DFT results

1. bismuth indium telluride BiInTe [Pnma], (100) surface plane: HSE06, as a correction to r2SCAN+rVV10 HSE06 depth of the valence band maximum below the vacuum level 5.42 eV, E_vac − EC (HSE06) 4.46 eV
2. Mo₂Te₃Se [P3m1], (0001) surface plane, against: water: HSE06, as a correction to r2SCAN+rVV10 (remark: edges about 0.4 eV higher on a face of like energy) HSE06 depth of the valence band maximum below the vacuum level 5.21 eV, E_vac − EC (HSE06) 4.22 eV